F₃KLi₂ (Immm, No. 71) (+1.6% biaxial strain parallel to (010)) was studied in PET-MAD-S 1.6 (machine-learned potential), where its average volume per atom equals 11.6 A^3/atom.
Within GAM, Cd₂HgTe₄Zn (P4̄m2, No. 115) is found to have an average volume per atom of 36.9 A^3/atom.
PbSnSSe (P2/m) (-0.5% uniaxial strain along [100]) was studied in DFT-HSE06, where its average volume per atom equals 27.1 A^3/atom.
Within PET-MAD-S 1.6 (machine-learned potential), C₂HfSi (P6₃mc, No. 186) (under 10 GPa pressure) is found to have an average volume per atom of 12.4 A^3/atom.
GeS₄Se₄Si₃ (P1, No. 1) was studied in DFT (LDA), where its average volume per atom equals 23.9 A^3/atom.
CoGeLiNi (F4̄3m, No. 216) was studied in PET-OMat-S (machine-learned potential), where its average volume per atom equals 11.2 A^3/atom.
Ca₃Co₆Lu₂Y (Cmmm, No. 65) was studied in PET-OMat-S (machine-learned potential), where its average volume per atom equals 19.0 A^3/atom.
Cu₂InPt (I4̄m2, No. 119) was studied in SevenNet-0 (machine-learned potential), where its average volume per atom equals 15.0 A^3/atom.
Al₄N₃Sb (P3m1, No. 156) (under 3 GPa pressure) was studied in DFT-PBEsol, where its average volume per atom equals 13.6 A^3/atom.
Within PBEsol+U, CdSe₄Zn₃ (P4̄m2, No. 115) (-0.75% biaxial strain parallel to (110)) is found to have an average volume per atom of 23.3 A^3/atom.
RuCo2Al3 (P4/mmm) was studied in PET-OMat-S (machine-learned potential), where its average volume per atom equals 12.3 A^3/atom.
Hf₃LuPd₄ (Cm, No. 8) was studied in DFT-r2SCAN, where its average volume per atom equals 19.0 A^3/atom.